Calculated properties

Within HISS, interstitial O near the interface of amorphous HfO2 on amorphous InGa3Zn2O8 (3.4 Å into the amorphous HfO2 from interface 2, bonded to 2 Hf + 1 O at charge +2, bonded to 3 Hf at charge -2) (remark: one site in one model; a metastable level in HSE06; the defect moves or rebonds away from this site; its depth differs with its charge; the same calculation in HSE06 missed its lab check) is found to have a 0/-1 CTL referenced to the VBM of amorphous InGa$_3$Zn$_2$O$_8$ of 2.23 eV, a 0/-2 CTL referenced to the VBM of amorphous InGa$_3$Zn$_2$O$_8$ of 1.99 eV and a -1/-2 CTL referenced to the VBM of amorphous InGa$_3$Zn$_2$O$_8$ of 1.75 eV.